Computed values

Calculations on a neutral O vacancy (site 2 of 5) in In2GeSiO7 [Cm] (vs. pure elements, 33 atoms/cell) with DFT (PBE) yield a formation energy of 3.22 eV.